Computed values

At the DFT-HSE06 level, angelellite (Fe4O11As2) shows a calculated E_g^dir of 3.42 eV.
According to DFT-HSE06, TiF4 (Pnma) has a calculated E_g^dir of 6.46 eV and a calculated band gap with SOC of 6.46 eV.
At the r2SCAN+U level, the cesium thallium neptunium chloride Cs2TlNpCl6 (Pmmn) shows a calculated E_g^dir of 2.83 eV and a calculated band gap with SOC of 2.32 eV.
At the DFT-HSE06 level, Fe3Sr2O3Se2 (Pbam) shows a calculated E_g^dir of 3.22 eV.
According to DFT-r2SCAN, the potassium lead rhodium oxide KPbRhO4 (Imma) has a calculated E_g^dir of 0.76 eV and a calculated band gap with SOC of 0.74 eV.
According to DFT-HSE06, the indium aluminum sulfide InAlS3 (Cmc2_1) has a calculated E_g^dir of 3.11 eV and a calculated band gap with SOC of 3.01 eV.
According to DFT-HSE06, Ce2SeS2 (Immm) has a calculated E_g^dir of 2.85 eV.
According to DFT-HSE06, C14H26CdN2O14S2 (P-1) has a calculated E_g^dir of 3.61 eV and a calculated band gap with SOC of 3.39 eV.